DFT results

DFT-r2SCAN gives the Br interstitial in Hf3MoC4 (R-3m) a change of the cell's net moment with one Br atom added of 0.00 μB.